orthorhombic Ca4Al3Sn in #25 by DFT-r2SCAN -> real part of the relative permittivity at 633 nm -3.4, imaginary part of the relative permittivity at 633 nm 17
CdSn3I6Br2 in C2/m by r2SCAN+rVV10 -> E_f -0.6 eV/atom